DFT results

- Cs5AuAs2 in No. 166: HSE computed energy band gap 1.33 eV